Simulation summary

formula & space group & case & functional & remark & result \\
\hline
rhombohedral Mo$_{2}$TaC$_{2}$ & R$\bar{3}$m & - & SCAN+rVV10 & - & density of states N(E) averaged over approximately E$_{F}$ ± 0.2 eV 0.454 states/eV per atom \\
Ti2Sb2TeSe & Imm2 & at 1 GPa & GGA-PBEsol & - & density of states N(E) averaged over approximately E$_{F}$ ± 0.2 eV 0.191 states/eV per atom \\
monoclinic Cu$_{2}$Hg$_{2}$S$_{3}$Te & Cm & - & vdW-DF3-opt1 & - & density of states N(E) averaged over approximately E$_{F}$ ± 0.2 eV 0.543 states/eV per atom \\
tetragonal ZnPt$_{6}$Sb & P4/mmm & under biaxial strain of +2.4% in the (001) plane & LDA & - & density of states N(E) averaged over approximately E$_{F}$ ± 0.2 eV 0.590 states/eV per atom \\
SrCaN4 & C2 & - & GGA-PBEsol & - & density of states N(E) averaged over approximately E$_{F}$ ± 0.2 eV 0.426 states/eV per atom \\
orthorhombic Pb$_{3}$Sn$_{5}$Si$_{2}$ & Imm2 & - & MS0 & - & density of states N(E) averaged over approximately E$_{F}$ ± 0.2 eV 0.123 states/eV per atom \\
A15-type V$_{3}$Ge & - & sheared by +1.12% between the [001] and [110] axes & LDA & - & density of states N(E) averaged over approximately E$_{F}$ ± 0.2 eV 1.553 states/eV per atom; total energy per atom referenced to zero strain 0.200 meV/atom; shearing stress (τ) 0.663 GPa \\
hexagonal Ni$_{7}$V & P$\bar{6}$m2 & cell parameters taken from HfNi$_{7}$ & HSE & doubtful: the average over energy may be far from the value at the Fermi level itself, and can even change the other way & density of states N(E) averaged over approximately E$_{F}$ ± 0.2 eV 0.405 states/eV per atom \\
tetragonal Zn$_{4}$LaBa$_{3}$ & P4/mmm & - & GGA-PBEsol & - & density of states N(E) averaged over approximately E$_{F}$ ± 0.2 eV 0.802 states/eV per atom \\
tetragonal AuPd$_{2}$Ta & I4/mmm & - & WC & - & density of states N(E) averaged over approximately E$_{F}$ ± 0.2 eV 0.603 states/eV per atom; average Fermi velocity 3.518 10⁵ m/s \\
cubic Ta$_{2}$PbKO$_{6}$ & Fm$\bar{3}$m & uniaxial strain ε = +2% along [110] & HSE & - & density of states N(E) averaged over approximately E$_{F}$ ± 0.2 eV 0.181 states/eV per atom \\
cubic Cu$_{4}$PtNb & F$\bar{4}$3m & under biaxial strain of +3.6% in the (001) plane & GGA-PBEsol & - & density of states N(E) averaged over approximately E$_{F}$ ± 0.2 eV 0.614 states/eV per atom; total energy per atom referenced to zero strain 31.48 meV/atom; mean in-plane stress σ$_{∥}$ (positive = tensile) 10.48 GPa \\
rhombohedral AgTi & R$\bar{3}$m & - & r2SCAN-L & - & density of states N(E) averaged over approximately E$_{F}$ ± 0.2 eV 1.397 states/eV per atom; average Fermi velocity 3.033 10⁵ m/s; total-energy difference E − E_P4/mmm 45.34 meV/atom \\
HfNb3Mo2Ge4 & Amm2 & - & GGA-PBEsol & - & density of states N(E) averaged over approximately E$_{F}$ ± 0.2 eV 0.590 states/eV per atom \\
ScZr2Au3Al3 & Amm2 & +2% biaxial strain in the (001) plane, other dimensions held & r²SCAN & - & density of states N(E) averaged over approximately E$_{F}$ ± 0.2 eV 0.402 states/eV per atom; total energy per atom referenced to zero strain 13.57 meV/atom; mean in-plane stress σ$_{∥}$ (positive = tensile) 5.542 GPa \\
Heusler MnNi2Sb & Fm-3m & - & WC & - & density of states N(E) averaged over approximately E$_{F}$ ± 0.2 eV 0.551 states/eV per atom; average Fermi velocity 4.399 10⁵ m/s; near-E$_{F}$ spin polarization -11.96 %; largest atomic spin magnetic moment 3.502 μB \\